DFT results

amorphous Al2O3 with 7.2 OH per nm², reaction MoCl5 → MoCl4* + Cl* at a full inhibitor layer of hexanethiol (bound by HexSH + OH* → C6H13S* + H2O; 4.5 per nm²), 1.11 nm² cell by r2SCAN+rVV10 (remark: not checked against measurements; a higher saddle may lie on the way; a surface atom is drawn up, over an unknown barrier; an unconfirmed saddle; one patch of a glass that a learned potential made; the slab has a lower form) -> transition-state energy (relative to the separated reactants) 1.00 eV, activation barrier (from the adsorbed state) 1.54 eV, shift of the transition-state energy by the inhibitor (inhibited less uninhibited surface, each at its best site) 2.76 eV
a-SiO2 with an OH site density of 4.1 sites/nm², reaction [C2H3O2]* + HfCl4 → Cl* + [C2H3O2]HfCl3 at a full inhibitor layer of acetic acid (bound by AcOH + OH* → C2H3O2* + H2O; 3.4 per nm²), less one molecule per cell,, 1.45 nm² supercell by HSE06-D3(BJ)//r2SCAN+rVV10 (remark: not checked against measurements; one patch of a glass that a learned potential made; the slab has a lower form) -> transition-state energy (relative to the separated reactants) 0.24 eV, activation barrier (from the adsorbed state) 1.48 eV, reaction energy (from the separated reactants to the adsorbed products) -0.89 eV, reaction energy (from the separated reactants to the separated products) 0.10 eV
bare TiN(100), reaction Mo(C6H6)2 → C12H11Mo* + H* (by C-H scission, on the surface's metal atoms) at a full inhibitor layer of acetylacetone (enol) (bound by Hacac → C5H7O2* + ½ H2; 3.4 per nm²), 1.78 nm² cell by rev-vdW-DF2//r2SCAN+rVV10 (remark: not checked against measurements; a structure isn't fully relaxed; from a constrained structure, not a true saddle) -> transition-state energy (relative to the separated reactants) 4.89 eV, shift of the transition-state energy by the inhibitor (inhibited less uninhibited surface, each at its best site) 4.42 eV
clean W(110) surface, reaction Hf(NMe2)4 → C8H23HfN4* + H* (by C-H scission; Hf(NMe2)4 = tetrakis(dimethylamido)hafnium) at a full inhibitor layer of (dimethylamino)trimethylsilane (bound by SiMe3(NMe2) → SiC5H14N* + ½ H2; 2.0 per nm²), 1.48 nm² supercell by r2SCAN+rVV10 (remark: not checked against measurements; an unconfirmed saddle; the inhibitors move aside, over an unknown barrier) -> transition-state energy (relative to the separated reactants) 0.17 eV, activation barrier (from the adsorbed state) 0.87 eV, shift of the transition-state energy by the inhibitor (inhibited less uninhibited surface, each at its best site) 3.79 eV